Computed values

crystal	symmetry	method	electron band mass [mₑ]
IrPbRbH6	P3m1	PBEsol	0.76